Q: What does r²SCAN give for orthorhombic BaCl2?
A: The net spin moment is 0.00 Bohr magnetons per atom.

Task: estimate the r²SCAN result for tetragonal HoNiSb2 in P4/nmm (remark: 4f moments left out).
Answer: net spin moment 0.00 Bohr magnetons per atom

Task: estimate the r²SCAN result for tetragonal Mn4FeGa5 in P4/mmm.
Answer: net spin moment 0.00 Bohr magnetons per atom

Task: estimate the r²SCAN result for monoclinic MgZn2(AsO4)2 in P2_1/c.
Answer: net spin moment 0.00 Bohr magnetons per atom

Q: What does r²SCAN give for tetragonal FePd8 in I4/mmm?
A: The net spin moment is 0.70 Bohr magnetons per atom.

Task: estimate the r²SCAN result for cubic Fe11Co5 in Pm-3m.
Answer: net spin moment 2.40 Bohr magnetons per atom

Task: estimate the OFR2 result for cubic Fe3GaC in Pm-3m.
Answer: net spin moment 0.00 Bohr magnetons per atom

Q: What does r²SCAN give for monoclinic K3NaRu2O8 in C2/c?
A: The net spin moment is 0.00 Bohr magnetons per atom.

Q: What does r2SCANh give for orthorhombic Sr2Ga2O5 in Pbca?
A: The net spin moment is 0.00 Bohr magnetons per atom.

Q: What does r²SCAN give for monoclinic Fe3Sn4 in C2/m?
A: The net spin moment is 0.00 Bohr magnetons per atom.

Q: What does r²SCAN give for cubic YFe4Al in F-43m?
A: The net spin moment is 1.56 Bohr magnetons per atom.

Task: estimate the r²SCAN result for orthorhombic Mg4AuSn in Pnma.
Answer: net spin moment 0.00 Bohr magnetons per atom